When ZnYRbS$_{3}$ [Cmcm] is calculated with r2SCAN+rVV10, the EFG V$_{zz}$ (Rb) is 1.94 ×10²¹ V/m², the (V$_{xx}$ − V$_{yy}$)/V$_{zz}$ at the Rb site is 0.40, the size of the Rb NMR quadrupolar coupling C$_{Q}$ is 6.27 MHz, the position of the highest-frequency peak in the rubidium NQR spectrum is 3.22 MHz, the EFG V$_{zz}$ (Y) is 3.99 ×10²¹ V/m² and the (V$_{xx}$ − V$_{yy}$)/V$_{zz}$ at the Y site is 0.37.

When PdNi$_{3}$Y$_{4}$ [Pmm2] is calculated with r2SCAN, the width of the energy range where the principal components of Re ε differ in sign is 0.00 eV and the mean imaginary part of the interband dielectric function from 800 to 2500 nm is 30.

When Rh$_{3}$CaGeSi [P$\bar{6}$m2] is calculated with r2SCAN, the formation energy is -0.86 eV atom⁻¹.

We ran r2SCAN on GaPt$_{9}$Mn$_{2}$ [P4/mmm] and found that its Bader volume averaged over Mn sites is 9.6 Å³, its Bader volume averaged over Pt sites is 16.7 Å³ and its Bader volume averaged over Ga sites is 10.2 Å³.

We ran r2SCAN+rVV10 on ScCeCs$_{2}$Se$_{4}$ [P$\bar{3}$m1] and found that its size of the Sc NMR quadrupolar coupling C$_{Q}$ is 6.51 MHz and its position of the highest-frequency peak in the scandium NQR spectrum is 1.40 MHz.

We ran r2SCAN+rVV10 on C$_{10}$H$_{20}$N$_{2}$NiS$_{4}$ [P2$_{1}$/c] and found that its n(N 2p) per atom summed over filled states is 2.6, its occupied N 2p band centre relative to the VBM is -5.74 eV, its n(H 1s) per atom summed over filled states is 0.6, its occupied H 1s band centre relative to the VBM is -5.77 eV, its n(Ni 3d) per atom summed over filled states is 8.8 and its occupied Ni 3d band centre relative to the VBM is -1.06 eV.

When RbAg2IBr2 [P21/m] is calculated with r2SCAN+rVV10, the n(Rb 4p) per atom summed over filled states is 6.0, the occupied Rb 4p band centre relative to the VBM is -9.80 eV, the n(Ag 4d) per atom summed over filled states is 9.9, the occupied Ag 4d band centre relative to the VBM is -2.81 eV, the n(I 5p) per atom summed over filled states is 5.4 and the occupied I 5p band centre relative to the VBM is -2.04 eV.

When ordered Mg$_{0.4}$Cd$_{0.2}$Zn$_{0.4}$S [I$\bar{4}$m2] is calculated with r2SCAN, the CBM effective mass is 0.24 m_e.

We ran HSE06 on InNiAtO$_{6}$ [P4$_{2}$nm] and found that its maximum absolute site-projected moment within Ni spheres is 1.70 μB.

When In$_{5}$Ti$_{3}$ [P2$_{1}$/m] is calculated with r2SCAN, the n(Ti 3d) per atom summed over filled states is 3.0, the occupied Ti 3d band center relative to the Fermi level is -1.31 eV, the n(In 5s) per atom summed over filled states is 1.1, the occupied In 5s band center relative to the Fermi level is -6.04 eV, the n(In 5p) per atom summed over filled states is 2.2 and the occupied In 5p band center relative to the Fermi level is -3.52 eV.

We ran r2SCAN on Nb$_{3}$HfSc$_{2}$N$_{6}$ [C2/m] and found that its size of the Hf NMR quadrupolar coupling C$_{Q}$ is 473 MHz and its position of the highest-frequency peak in the hafnium NQR spectrum is 99.5 MHz.

We ran r2SCAN+rVV10 shifted to the HSE06 gap on C$_{2}$H$_{8}$N$_{4}$O$_{6}$Zn [P$\bar{1}$] and found that its real part of the refractive index at 589 nm with the electric field 24° off the b axis is 1.46, its real part of the refractive index at 589 nm with the electric field 67° off the b axis is 1.68 and its n(589 nm) at 33° from the a axis is 1.70.